Computed values

Crystal & Symmetry & Case & Functional & Average nearest-neighbor distance [Å] & Slab thickness between the outermost nuclei [Å] & Shortest nearest-neighbor distance [Å] \\
\hline
MnP-type PdSi(100) surface & Pnma & 8.3 Å slab & GGA-PBEsol & 2.403 & 7.270 & 2.363 \\
Fe2GaN & P21 & (100) surface, 12.2 Å film & GGA-PBEsol & 1.936 & 12.26 & 1.767 \\